r²SCAN+D3(BJ) predicts that Sn substituting for Bi in Pt2BiSe3 (space group R-3m) (1 in 4) has a lattice parameter a of 7.426 Å, a lattice constant c of 17.09 Å, an average of the 3 shortest interatomic distances from the doping site of 2.769 Å and a volume change per atom of -0.884 %.
r2SCAN gives tetragonal SrCa2Cu2 (space group P4/mbm) a lattice parameter a of 7.929 Å and a lattice constant c of 4.448 Å.
r2SCAN predicts that hexagonal La3Y2Sn3 (space group P63/mcm) has a lattice parameter a of 9.311 Å and a lattice constant c of 6.832 Å.
PBEsol predicts that boron on the carbon site in Cr2GaC MAX phase (space group P63/mmc) (x_B = 25%) has a lattice parameter a of 2.840 Å, a lattice constant c of 12.40 Å, an average of the 6 shortest interatomic distances from the doping site of 1.993 Å and a volume change per atom of 0.779 %.
HSE06 gives lutetium on the bismuth site (site 2 of 2) in beta-BiTaO4 (1 of 4 replaced) a lattice parameter a of 5.486 Å, a unit-cell parameter b of 7.730 Å, a lattice constant c of 7.694 Å, an average of the 7 shortest interatomic distances from the doping site of 2.331 Å and a volume change per atom of -2.889 %.
r2SCAN gives Ga substituting for Be (site 1 of 2) in Be2SnSiP4 (space group I-4) (1 in 10) a lattice parameter a of 5.281 Å, a lattice constant c of 10.61 Å, an average of the 4 shortest interatomic distances from the doping site of 2.334 Å and a volume change per atom of 1.356 %.
r2SCAN gives Zr substituting for Ta in HfTa2Nb2C5 (space group R-3m) (1 in 8) a lattice parameter a of 3.194 Å, a lattice constant c of 39.05 Å, an average of the 6 shortest interatomic distances from the doping site of 2.289 Å and a volume change per atom of 0.739 %.
r2SCAN predicts that CuAsO4 (space group I41md) has a lattice parameter a of 6.314 Å, a lattice constant c of 5.743 Å, a mass density of 5.873 g/cc, an average nearest-neighbor distance of 1.820 Å and a minimum atomic pair distance r_min of 1.796 Å.
r2SCAN gives arsenic on the selenium site in tetragonal Sr2Cu2ZnO2Se2 (space group I4/mmm) (x_As = 10%) a lattice parameter a of 4.052 Å, a lattice constant c of 18.45 Å, an average of the 4 shortest interatomic distances from the doping site of 2.410 Å and a volume change per atom of 0.142 %.
PBEsol gives cadmium on the gadolinium site in M-GdTaO4 (1 of 4 replaced) a lattice parameter a of 7.004 Å, a unit-cell parameter b of 10.99 Å, a lattice constant c of 5.050 Å, an average of the 8 shortest interatomic distances from the doping site of 2.411 Å and a volume change per atom of -0.373 %.
r2SCAN gives tetragonal NiPdTl12 (space group I4/mmm) (remark: doubtful: the k-mesh, or the interpolation on it, may be too coarse) a lattice parameter a of 6.664 Å and a lattice constant c of 17.23 Å.
r2SCAN gives zinc on the silicon site (site 1 of 3) in tetragonal Co3Ni2Si10 (space group I4/mmm) (x_Zn = 10%) a lattice parameter a of 3.786 Å, a lattice constant c of 26.84 Å, an average of the 4 shortest interatomic distances from the doping site of 2.396 Å and a volume change per atom of 1.653 %.
r2SCAN gives Ag6ZnGa (space group P4/mmm) a lattice parameter a of 4.107 Å and a lattice constant c of 7.918 Å.
PBEsol predicts that Ru substituting for Fe in Nb2FeB2 (space group P4/mbm) (1 in 6) has a lattice parameter a of 5.848 Å, a lattice constant c of 3.273 Å, an average of the 4 shortest interatomic distances from the doping site of 2.366 Å and a volume change per atom of 0.946 %.
r2SCAN predicts that Cr substituting for V in B2 VRu (space group Pm-3m) (1 in 16) has a lattice parameter a of 2.997 Å, an average of the 8 shortest interatomic distances from the doping site of 2.658 Å and a volume change per atom of 1.031 %.
r2SCAN predicts that rhombohedral Y8BTe4Se3 (space group R-3m) has a lattice parameter a of 8.305 Å and a lattice constant c of 21.04 Å.